With r2SCAN, we obtain for La3Sc2S7 [C2/m] a V/N of 23 Å³/atom.
With r2SCAN, we obtain for strontium technetium oxide (Sr3Tc2O7) [No. 139] a net magnetization of 0.0 μB/atom.
Calculations on Hf2TiCu2Zn5 [P4/mbm] with r2SCAN yield a local magnetic moment on Hf of 0.04 Bohr magnetons and a local magnetic moment on Ti of 0.78 Bohr magnetons.
Calculations on strontium hafnium sulfide (SrHf2S4) [No. 63] with r2SCAN yield an imaginary part of the interband dielectric function at 0.5 eV of 28, an imaginary part of the interband dielectric function at 0.75 eV of 16, an imaginary part of the interband dielectric function at 1 eV of 6.0, an imaginary part of the interband dielectric function at 1.25 eV of 4.5, an imaginary part of the interband dielectric function at 1.5 eV of 3.4 and an imaginary part of the interband dielectric function at 2 eV of 3.9.
Calculations on Cs3LaI6 [P42/m] with r²SCAN+rVV10 yield an elastic stiffness constant C11 of 23.6 GPa, an elastic stiffness constant C12 of 8.5 GPa, an elastic stiffness constant C13 of 7.7 GPa, an elastic stiffness constant C33 of 20.8 GPa, an elastic stiffness constant C44 of 5.8 GPa and an elastic stiffness constant C66 of 6.7 GPa.
With r2SCAN, we obtain for yttrium iridium selenide (Y2IrSe) [No. 166] a mean Bader effective charge QB of Y of 1.77 e, a mean Bader effective charge QB of Ir of -2.09 e and a mean Bader effective charge QB of Se of -1.44 e.
With r2SCAN, we obtain for Mg3RhIn2 [Cmmm] a λ at the reflectance dip of 480 nm and a reflectivity at the dip wavelength of 63 %.
Calculations on BaIn3Al [I4mm] with r2SCAN yield an absorption cross section per particle volume (C_abs/V) for a small sphere immersed in water, 400 to 700 nm of 11 μm²/μm³ and an absorption cross section per particle volume (C_abs/V) for a small sphere immersed in water, 700 to 1350 nm of 4.8 μm²/μm³.
Calculations on monoclinic Ga2S3 [Cc] with r2SCAN yield an effective mass of electrons of 0.30 m_0.
With r2SCAN, we obtain for the V-Zn compound V3Zn [No. 65] a V 3d projected DOS at the Fermi level (states/eV per V atom) of 0.93 and a Zn 3d projected DOS at the Fermi level (states/eV per Zn atom) of 0.017.
Calculations on Mg6Sb2PN [No. 225] with r2SCAN yield a VB1–VB2 splitting of 0.00 eV.
With r²SCAN+rVV10, we obtain for CsLi2TlCl6 [Cm] a mh* (5° from c*) of 2.3 m_0, a hole effective mass along the b axis of 3.0 m_0 and a hole mass 5° off the a-axis of 4.3 m_0.
With r2SCAN, we obtain for lanthanum nickel platinum arsenide (La2Ni4PtAs3) [No. 115] an intraband plasma frequency of 3.25 eV, an rms Fermi velocity ⟨v_F²⟩^(1/2) of 3.09 ×10⁵ m/s, a product of resistivity and mean free path of 15.5 ×10⁻¹⁶ Ω m², a minimum plasma frequency of 2.11 eV, a maximum plasma frequency of 3.69 eV and a resistivity scaling figure of merit ρλ for the best axis of 12.7 ×10⁻¹⁶ Ω m².
With r²SCAN+rVV10, we obtain for the In-Ga-Bi compound In3GaBi [No. 11] an elastic stiffness constant C46 of -8.7 GPa.
With r2SCAN, we obtain for InSbO4 [No. 65] a dNN(Sb–O) of 1.94 Å and a dNN(In–O) of 2.11 Å.
Calculations on double perovskite Ca2FeWO6 with HSE06 yield a highest Fe on-site moment magnitude within atom-centered spheres of 3.45 Bohr magnetons.
With HSE06, we obtain for LiAg2VS4 [I-42m] a calculated min. direct gap of 1.55 eV and a calculated fundamental gap including spin–orbit effects of 1.14 eV.
With r2SCAN, we obtain for barium scandium uranium oxide (Ba3Sc2UO9) [No. 164] a dNN(Sc–O) of 2.04 Å, a dNN(U–O) of 2.08 Å and a dNN(Ba–O) of 2.87 Å.
With r²SCAN+rVV10 shifted to the HSE06 gap, we obtain for cesium calcium bromide (Cs2CaBr4) [No. 139] a long-wavelength refractive index of 1.68, a high-frequency dielectric constant ε∞ of 2.83, a n at 589 nm of 1.71, a Δn(λ → ∞) of 0.007, a birefringence at a wavelength of 589 nm of 0.007 and an Abbe number of 36.
Calculations on CoRh2Zn [P4/mmm] with r2SCAN yield a mean Bader basin volume V_Bader of Co of 10.2 Å^3, a mean Bader basin volume V_Bader of Rh of 15.9 Å^3 and a mean Bader basin volume V_Bader of Zn of 10.7 Å^3.
Calculations on Ba2LuOsO6 [Fm-3m] with r²SCAN shifted to the HSE06 gap yield a coefficient of direct absorption for 589 nm light of 0.00 per μm and an ideal PCE at 0.5 μm absorber thickness (direct transitions only) of 6.4 %.
With r2SCAN, we obtain for the Hf-Zr-Rh compound HfZr4Rh [No. 12] an unscreened free-electron (Drude) plasma energy of 3.08 eV, a smallest principal Drude plasma energy ħω_p of 2.46 eV, a lowest plasmon frequency of 16.10 eV, a plasmonic FOM (−Re ε/Im ε) at 633 nm of 0.18, an absorptance averaged over the solar spectrum in the opaque limit of 38 % and a visible light transmittance of a 10 nm film of 21 %.
Calculations on the Y-Ga-Sn compound Y3Ga2Sn2 [No. 71] with r2SCAN yield an imaginary part of the interband dielectric function at 0.5 eV of 34, an imaginary part of the interband dielectric function at 0.75 eV of 17, an imaginary part of the interband dielectric function at 1 eV of 12, an imaginary part of the interband dielectric function at 1.25 eV of 11, an imaginary part of the interband dielectric function at 1.5 eV of 15 and an imaginary part of the interband dielectric function at 2 eV of 22.
Calculations on YMgInS4 [Imma] with HSE06 yield a calculated electronic band gap of 1.7 eV.